AgGaOS (P3m1, #156), at a pressure of 7.5 GPa by GGA-PBE (remark: doubtful) -> mean Fermi velocity 3.063 10⁵ m/s
lithium indium telluride (LiInTe₂) (R3̄m, #166) by PBE+D3 -> mean Fermi velocity 3.752 10⁵ m/s
BN₂Ni (P6̄m2, #187) by r²SCAN (remark: doubtful) -> mean Fermi velocity 3.809 10⁵ m/s
CrB-type calcium monosilicide (Cmcm, #63) by GGA-PBE (remark: doubtful) -> mean Fermi velocity 3.479 10⁵ m/s
CuGaOTe (R3m, #160), at a pressure of 2 GPa by PBE+D4 (remark: doubtful) -> mean Fermi velocity 5.901 10⁵ m/s
indium monosulfide (InS) (P6₃/mmc, #194) by GGA-PBE (remark: doubtful) -> mean Fermi velocity 6.925 10⁵ m/s
L10 MnPd (P4/mmm) by r²SCAN (remark: not the ground state) -> mean Fermi velocity 8.150 10⁵ m/s, spin polarisation near the Fermi level -14.67 %, largest spin moment on one atom 4.160 μB [experimental value: MnPd (CuAuI type, P4/mmm): ordered moment 4.4 μB (for Mn, 298 K, neutron diffraction)]
L12 Al₃Lu, -1% isotropic strain within the (001) plane by WC (remark: doubtful) -> mean Fermi velocity 7.345 10⁵ m/s